YCr2C2 [Fddd] | r²SCAN | electronic density of states at the Fermi level N(EF): 0.37 per eV per atom
Co3GeSb5 [P2/m, no. 10], 121Sb Mössbauer spectroscopy | r²SCAN | ⟨δ⟩ relative to InSb: -0.40 mm/s